orthorhombic CeRbScSe5 (space group Cmcm, No. 63); r2SCAN+rVV10; c-axis hole effective mass 0.57 m₀; hole effective mass along the b axis 0.61 m₀; a-axis hole mass mh,a 2.3 m₀
orthorhombic MgO10P2Sn2 (space group Fdd2, No. 43); r2SCAN; hole effective mass along the b axis 9.4 m₀; c-axis hole effective mass 12 m₀; a-axis hole mass mh,a 41 m₀
hexagonal Br4CeH2U (space group P-6m2, No. 187); r2SCAN+rVV10; basal-plane hole effective mass 25 m₀
tetragonal AlGaSrTe4 (space group P4/nbm, No. 125); r2SCAN+rVV10; basal-plane hole effective mass 0.57 m₀; c-axis hole effective mass 0.73 m₀
SrLa2Ta2N6 (space group I4/mmm); r2SCAN; basal-plane hole effective mass 0.59 m₀
monoclinic CEuFO3 (space group C2, No. 5); r2SCAN; c-axis hole effective mass 5.6 m₀; hole effective mass along the b axis 23 m₀
monoclinic I4PbTl2 (space group C2/m, No. 12); r2SCAN+rVV10; effective mass of holes at 4° to the ab-plane normal 0.34 m₀; hole effective mass along the b axis 0.38 m₀; hole effective mass at 4° from the a axis 1.0 m₀
monoclinic Cd2Na4O10Si3 (space group C2/c, No. 15); r2SCAN; effective mass of holes at 4° to the ab-plane normal 2.4 m₀; hole effective mass along the b axis 3.1 m₀; hole effective mass at 4° from the a axis 16 m₀
monoclinic F4KSc (space group C2/m, No. 12); r2SCAN; hole effective mass along the b axis 9.8 m₀; hole effective mass at 5° from the a axis 16 m₀
tetragonal Cs3F8Te (space group I-42m, No. 121); r2SCAN; basal-plane hole effective mass 12 m₀; c-axis hole effective mass 12 m₀
triclinic EuKO8S2 (space group P-1, No. 2); r2SCAN; hole effective mass at 6° from the b axis 6.5 m₀; effective mass of holes at an angle of 8° to [10−1] 34 m₀
orthorhombic O7RaSrTa2 (space group Immm, No. 71); r2SCAN; a-axis hole mass mh,a 0.92 m₀; hole effective mass along the b axis 13 m₀
NaTlGa2Te4 (space group I422); r2SCAN+rVV10; basal-plane hole effective mass 0.53 m₀; c-axis hole effective mass 1.2 m₀
orthorhombic AgAlLa2Se5 (space group Cmc21, No. 36); r2SCAN+rVV10; c-axis hole effective mass 1.2 m₀; a-axis hole mass mh,a 1.8 m₀; hole effective mass along the b axis 2.3 m₀
BaCaLaBiO6 (space group P-1); r2SCAN; effective mass of holes at 7° to the ab-plane normal 1.4 m₀; effective mass of holes at an angle of 12° to [1−10] 3.1 m₀; effective mass of holes at an angle of 11° to [110] 6.5 m₀
monoclinic AsBr5F6 (space group C2/c, No. 15); r2SCAN+rVV10; effective mass of holes at 7° to the ab-plane normal 1.6 m₀; hole effective mass at 7° from the a axis 3.1 m₀; hole effective mass along the b axis 4.2 m₀